First-principles data

DFT-PBE predicts that an ultrathin sheet of NbS2Se2Sn (remark: doubtful) has a work function of 5.35 eV.

DFT-PBEsol gives an ultrathin sheet of NbS6W2 a work function of 5.77 eV.

DFT (LDA) predicts that an ultrathin sheet of HfSe4Sn (+2% uniaxial strain along the shortest lattice vector) has a work function of 6.23 eV.

DFT-PBE gives an ultrathin sheet of niobium ditelluride a work function of 5.00 eV.

DFT-PBE gives a sheet of Al2PbGeI2 (remark: doubtful) a work function of 4.00 eV.

WC gives an ultrathin sheet of Mo2S4Se2Ti (remark: doubtful) a work function of 5.75 eV.

DFT-PBEsol gives an ultrathin sheet of MoReTe4 a work function of 4.45 eV.

DFT-PBEsol gives an ultrathin sheet of Se4VW a work function of 5.38 eV.

DFT-PBEsol predicts that a sheet of MgCuCl4 has a work function of 6.83 eV.

DFT-PBEsol predicts that an ultrathin sheet of MoSe4Ta (in-plane uniaxial ε = -2%, ⊥ shortest lattice translation) has a work function of 5.46 eV.

DFT-PBEsol gives an ultrathin sheet of cobalt dibromide (+0.8% uniaxial strain along the shortest lattice vector) a work function of 5.69 eV.

DFT-PBE predicts that an ultrathin sheet of Se4SnV has a work function of 5.51 eV.